DFT results

When tetragonal RhSnSr (#129) is calculated with r2SCAN+rVV10, the λ at the reflectance dip is 500 nm and the R at the reflectance dip is 41 %.

We ran r2SCAN on CaCu2Sn2 (C2/m) and found that its λ at the reflectance dip is 700 nm and its R at the reflectance dip is 46 %.

When NdB4 (P4/mbm) is calculated with r2SCAN, the λ at the reflectance dip is 530 nm and the R at the reflectance dip is 30 %.

When AgMn2Cl6 (P-31m) is calculated with r2SCAN+U, the λ at the reflectance dip is 740 nm and the R at the reflectance dip is 2 %.